Bi2MgO6 (P-31m), (0001) surface, slab: large
functional: the study of adsorption in HSE06+D4 (starting from r²SCAN's structures)
remark: at this coverage
ΔE<sub>ads</sub>(OH) at the HSE06-D4 level: 2.58 eV

M'-type yttrium tantalate, (010) facet, slab: large
functional: the study of adsorption in HSE06+D4 (starting from r²SCAN's structures)
ΔE<sub>ads</sub>(OH) at the HSE06-D4 level: 2.00 eV